With harmonic transition-state theory on r²SCAN+rVV10//rev-vdW-DF2, we obtain for the reaction Mo(CH2CHCH2)Cp(CO)2* + O* → Mo(CH2CHCH2)(CO)2* + cyclo[CH(O)CHCHCHCH]* on Mo(321) (remark: the same calculation in rev-vdW-DF2 missed its lab check on barriers; the barrier may be far too high, as the path may not begin at the reactant's lowest pose; only an estimate, as no saddle converged) a log10 of the backward rate constant in site⁻¹ s⁻¹ at 300 °C and unit coverages of -7.0.